Computed values

## amorphous InGaZnO_x (In/Ga/Zn molar ratio 1/1/2), Zn atom (bonded to 6 O; to 5 O without the defect; 2.51 Å from the defect) at interstitial H (charge -1; as a hydroxyl; nearest metals Zn at 2.5 Å, Zn at 2.5 Å, Zn at 2.6 Å, Ga at 2.7 Å and In at 2.8 Å)
LAK on r2SCAN geometries results
remark: such values missed their lab check; a learned potential made the glass; metals trap two of the electrons, and in HSE06 such forms are almost never as stable as charge +1; includes a lasting rearrangement of the glass
QCC C_Q for Zn-67: 19.9 MHz